Simulation summary

## CoNiCu (I4mm), (110) surface, 5.3 Å film
DFT-PBEsol results
density of states within about 0.2 eV of the Fermi level: 1.291 states/eV per atom
spin polarisation near the Fermi level: -74.50 %
largest spin moment on one atom: 1.901 μB

## AlB2-type B<sub>2</sub>Mg (11-20), t<sub>film</sub> = 4.6 Å
DFT-PBE results
density of states within about 0.2 eV of the Fermi level: 0.481 states/eV per atom